Cu2CdSiS2Te2 (space group C2); HSE06; calculated VBM–CBM gap 1.66 eV
Cs₂LiTlCl₆ (space group Fm3̄m); LDA (VWN); calculated VBM–CBM gap 1.45 eV
PbSi₄C (space group Imm2), -1.2% strain applied along the [010] axis; HISS; calculated VBM–CBM gap 0.00 eV
2H-molybdenum ditelluride, [11̄00], [0001] shear strain component = +4.5%; rVV10; calculated VBM–CBM gap 0.61 eV; vs experimental value: unstrained MoTe2 (P63/mmc): band gap = 1.0 eV (indirect, bulk)
NbPt (space group P4/nmm), constrained to the WPt lattice; rSCAN; calculated VBM–CBM gap 0.00 eV; vs experimental value: unstrained NbPt (phase not stated): band gap = 0 eV (a metal, no gap)
CaLaAg₄ (space group Imm2); HSE06; calculated VBM–CBM gap 0.00 eV
La₂Y₃Ta₂O₁₂ (space group C2/m); WC (remark: doubtful: a missing or small moment may come from starting with too little spin, or none); calculated VBM–CBM gap 0.00 eV
HfPt₂Se₄Te₂ (space group P3̄m1); HSE06; calculated VBM–CBM gap 0.00 eV